First-principles data

Q: What does DFT-r2SCAN give for ErAsTe (101) (Pnma, orthorhombic) (ErTe-terminated, with Te beneath)?
A: The outer atoms move out from slab middle (Er) is -0.38 Å and the outer atoms move out from slab middle (Te) is 0.13 Å.